Formula; Space group; Case; experimental value; Functional; Result
CsHf2Sb2N; P4/mmm; -; -; r2SCAN; incompressibility 44 GPa
Sn2Ta2O7; P2/c; substitutional N on the O site (N_O); -; the study of a defect (r2SCAN+rVV10, against HSE06's band edges, with one trapped carrier's self-interaction removed); defect formation enthalpy at mid-gap E_F under the growth conditions most favourable to the defect 1.93 eV
Cu2Be3B; R-3m; -; -; PBEsol; "shear modulus of elasticity 137 GPa; Young's modulus of elasticity 325 GPa"
SrPt3O6; C2/m; -; -; r2SCAN; incompressibility 93 GPa
In4Ga2O9; Cmcm; -; -; r2SCAN; mean atomic volume 12.1 Å^3/atom
ordered Ga0.75Al0.25N; I-42m; substitutional Cu on the Ga site (Cu_Ga); -; the study of a defect (r2SCAN, against HSE06's band edges); defect formation enthalpy at mid-gap E_F under the growth conditions most favourable to the defect 3.81 eV
La2Pt4Ge3P; Pm; -; -; r2SCAN; "volumetric mass density 11.38 g/cm³; energy above the lowest-energy combination of other phases 31 meV per atom; cohesive energy E_c 5.62 eV per atom; total density of states (TDOS) at E_F 0.50 per eV per atom"
SnTe; P63/mmc; (0001) surface; SnTe (cubic, Fm-3m): work function = 5.4 eV (298 K); r2SCAN+rVV10; work function 3.75 eV
KTlLa4O4Te3; P4/mmm; -; -; r2SCAN; "equilibrium crystal shape (ECS) elongation 1; flatness of the minimum-surface-energy crystal shape 5.83; Wulff area fraction of the main facet family 73 %; mean surface energy of the equilibrium morphology 0.29 J/m^2; formation energy E_f of 5 nm NPs -2.587 eV per atom; equilibrium crystal shape (ECS) sphericity Ψ 0.58"
Sc2MgSb2Te; Immm; -; -; r2SCAN; "shear modulus of elasticity 36 GPa; Young's modulus of elasticity 90 GPa"
beryllium antimonide (Be3Sb2); Ia-3; spin-restricted; -; r2SCAN; mean atomic volume 19.1 Å^3/atom
AgCu2AsTe4; I-42m; -; -; r2SCAN; "volumetric mass density 6.08 g/cm³; energy above the lowest-energy combination of other phases 16 meV per atom; cohesive energy E_c 2.88 eV per atom; total density of states (TDOS) at E_F 0.16 per eV per atom"
PdGa2Ir3O12; Cmmm; -; -; r2SCAN; magnetic moment 0.05 μ_B/atom
TlScSiSeS3; P21; -; -; r2SCAN; incompressibility 30 GPa
La4CoNi3Al4; Pmc21; -; -; r2SCAN+rVV10; mean atomic volume 19.6 Å^3/atom
CsLiGa2Te2Se2; C2/m; -; -; r2SCAN+rVV10; magnetic moment 0.00 μ_B/atom